Simulation summary

| compound | space group | theory | result |
|---|---|---|---|
| FePt2 | Cmcm | r2SCAN | N(EF) with SOC 0.52 per eV per atom; E_coh (SOC) 5.22 eV atom⁻¹ |
| La3Pt7Ag2 intermetallic | R-3m | r2SCAN | N(EF) with SOC 0.60 per eV per atom |
| potassium mercury fluoride (K3Hg4F12) | Im-3 | r2SCAN | N(EF) with SOC 0.30 per eV per atom |
| Cr2Pd4Au3 intermetallic | C2/m | r2SCAN | N(EF) with SOC 0.54 per eV per atom |
| Sc3Mg3Pt2Au intermetallic | P-62m | r2SCAN | N(EF) with SOC 0.80 per eV per atom |
| BaIrGe2 | Cmcm | r2SCAN | N(EF) with SOC 0.52 per eV per atom |
| Nb2VIr9 intermetallic | P4/mmm | r2SCAN | N(EF) with SOC 0.37 per eV per atom; E_coh (SOC) 6.86 eV atom⁻¹ |
| sodium thallium copper fluoride (NaTl2Cu2F7) | I4/mmm | r2SCAN | N(EF) with SOC 0.15 per eV per atom |
| thorium iron phosphide (Th5Fe19P12) | C2/m | r2SCAN | N(EF) with SOC 0.41 per eV per atom |
| Co2PdPt4Cu intermetallic | P4mm | r2SCAN | N(EF) with SOC 0.85 per eV per atom |
| potassium manganese uranium telluride (K2MnUTe4) | P2/m | r2SCAN+rVV10 | N(EF) with SOC 0.29 per eV per atom |
| TaPd2Au6 intermetallic | C2/m | r2SCAN | N(EF) with SOC 0.59 per eV per atom |
| Ti2VIr | Fm-3m | r2SCAN | N(EF) with SOC 0.74 per eV per atom; E_coh (SOC) 5.75 eV atom⁻¹ |
| Y3MgIr3Zn2 intermetallic | Amm2 | r2SCAN | N(EF) with SOC 0.46 per eV per atom; E_coh (SOC) 4.71 eV atom⁻¹ |
| Ru2HfAl | P4/mmm | r2SCAN | N(EF) with SOC 0.48 per eV per atom; E_coh (SOC) 6.25 eV atom⁻¹ |
| Ce4AmO10 | I4/mmm | r2SCAN | N(EF) with SOC 0.13 per eV per atom |
| strontium gold aluminum germanide (Sr3AuAl3Ge2) | P-62m | r2SCAN | N(EF) with SOC 0.17 per eV per atom |
| hafnium silicide (Hf3Si) | Pm-3n | r2SCAN | N(EF) with SOC 1.10 per eV per atom; E_coh (SOC) 5.92 eV atom⁻¹ |
| Ca2Rh3PtSn4 intermetallic | P-4m2 | r2SCAN | N(EF) with SOC 0.61 per eV per atom |
| Ca2Ni3PtSb4 | P-4m2 | r2SCAN | N(EF) with SOC 0.51 per eV per atom |
| Ba2NiSn3 | Fmmm | r2SCAN | N(EF) with SOC 0.64 per eV per atom |
| Sc3Te3Se | I4132 | r2SCAN+rVV10 | N(EF) with SOC 0.47 per eV per atom |
| La2Cu4InSn3 intermetallic | P-4m2 | r2SCAN | N(EF) with SOC 0.38 per eV per atom |
| strontium iridium tin phosphide (SrIr4SnP2) | P4/mmm | r2SCAN | N(EF) with SOC 0.33 per eV per atom |
| aluminum tantalum sulfide (AlTa3S6) | P63/mcm | r2SCAN | N(EF) with SOC 0.03 per eV per atom; E_coh (SOC) 5.62 eV atom⁻¹ |
| sodium platinum uranium selenide (NaPtUSe3) | Cmcm | r2SCAN | N(EF) with SOC 0.50 per eV per atom |
| ScPd2Sn2 intermetallic | Pmmn | r2SCAN | N(EF) with SOC 0.33 per eV per atom |
| Y2Au2Sn3 | Cmcm | r2SCAN | N(EF) with SOC 0.30 per eV per atom |
| AuSbS | P213 | r2SCAN | N(EF) with SOC 0.59 per eV per atom |
| Y4Au3Al intermetallic | Pmm2 | r2SCAN | N(EF) with SOC 0.69 per eV per atom |
| VFeCoSn intermetallic | F-43m | r2SCAN | N(EF) with SOC 0.47 per eV per atom |
| Cs4ThNp3Se8 | R-3m | r2SCAN+rVV10 | N(EF) with SOC 0.41 per eV per atom |